First-principles data

compound, symmetry, theory, result
BaSbO3, R-3, r2SCAN, E_above_hull 69 meV atom⁻¹; cohesive energy 4.82 eV per atom; mass density 6.68 g/cc; formation energy with SOC -2.190 eV per atom
Rb3CoF6, "P-1, triclinic", r2SCAN+U, E_above_hull 0.0 meV atom⁻¹; mass density 3.92 g/cc
MgAg9In2, "P4/mmm, tetragonal", r2SCAN, N(EF) 0.26 per eV per atom
ZrCo4Zn, "F-43m, cubic", r2SCAN, ε2 at 0.5 eV excluding the intraband (Drude) term 81; ε2 at 0.75 eV excluding the intraband (Drude) term 71; ε2 at 1 eV excluding the intraband (Drude) term 55; ε2 at 1.25 eV excluding the intraband (Drude) term 36; ε2 at 1.5 eV excluding the intraband (Drude) term 24; ε2 at 2 eV excluding the intraband (Drude) term 23
La6FeBi2, "P-62m, hexagonal", r2SCAN+rVV10, cell volume per atom 32.0 Å3/atom
La2CoN, "Immm, orthorhombic", r2SCAN+rVV10, bulk modulus of elasticity 48.8 GPa
Cs2TiO3, "Cmcm, orthorhombic", r2SCAN, r2SCAN-calculated gap in the absence of spin-orbit effects 3.98 eV
Dy2Cu(SO4)2(TeO3)2, "P-1, triclinic", r2SCAN, non-4f contribution to the total magnetic moment 0.00 μB per formula unit